{"formula": "pristine Mo(110)", "case": "band of the up-and-down vibration of H bonded to three Mo (mixed with the in-plane vibration of H bonded to three Mo; one mode per cell) at the reacting site after the step NMe2* → MeN=CH2* + H* (earlier: NMe2 is adsorbed alone), 1.1 nm² per periodic cell", "xc": "rev-vdW-DF2", "remark": "not checked against measurements; the product may have lower forms", "infrared intensity per cell for polarization perpendicular to the surface [km/mol]": 0.7}
{"formula": "saturated AlN(10-10) with one Al–NH2 bond per topmost Al and one N–H bond per topmost N", "case": "band of the rock of NH2 bonded to Al (mixed with the Al-N stretch of NH2 bonded to Al; 4 modes per cell) at the reacting site after the step N-H* + N-Hf(NH2)3* → (N)2Hf(NH2)2* + NH3 (earlier: HfCl4 binds at N-H and loses Cl as HCl, then NH3 replaces the grafted group's Cl with NH2, releasing HCl (three times)), 0.9 nm² per periodic cell", "xc": "r2SCAN+rVV10", "remark": "not checked against measurements; the product may have lower forms", "infrared intensity per cell for polarization perpendicular to the surface [km/mol]": 14}
{"formula": "a-SiO2 surface at a coverage of 4.1 OH/nm²", "case": "band of the Si-O stretch of O bonded to C and Si (mixed with the symmetric Si-O stretch of O bonded to two Si; O-C stretch of CH3 bonded to O; 2 modes per cell) at the reacting site after the step O-H* + Si(nPr)(OMe)3 → O-Si(OMe)3* + C3H8, 1.5 nm² per periodic cell", "xc": "rev-vdW-DF2", "remark": "not checked against measurements; one small patch, and a learned potential made the glass; the product may have lower forms", "infrared intensity per cell for polarization perpendicular to the surface [km/mol]": 12}
{"formula": "amorphous Al2O3 with 7.2 OH per nm²", "case": "band of the O-H stretch of hydrogen-bonded OH bonded to two Al (the lower in wavenumber of 2 such; one mode per cell) at the reacting site after the step O-H* + HfCl4 → O-HfCl3* + HCl, 1.1 nm² cell", "xc": "r2SCAN+rVV10", "remark": "not checked against measurements; one small patch, and a learned potential made the glass; other bonds also changed, which the equation doesn't show; the product may have lower forms", "infrared intensity per cell for polarization perpendicular to the surface [km/mol]": 0.2}